Computed values

## Rb2MnHCl6 in I4/mmm
HSE results
calculated band gap E_g: 2.4 eV

## Fe6RhIr in P4/mmm, 193Ir Mössbauer spectroscopy
r²SCAN results
Ir Mössbauer isomer shift with respect to iridium metal: 0.75 mm/s